Simulation summary

At the DFT (PBE) level, a neutral N vacancy in wurtzite GaN in P63mc (36-atom cell) (remark: doubtful: the moment doesn't fit the electron count, so bands are partly filled on this k-mesh) shows a net μ_spin per cell of 0.554 μ_B and a largest single-site spin moment (m_max) of 0.038 μ_B.
At the PW91 level, Al incorporated on the C sublattice (Al_C) in CsCNS in No. 62 (1 in 8) shows a net μ_spin per cell of 1 μ_B and a largest single-site spin moment (m_max) of 0.805 μ_B.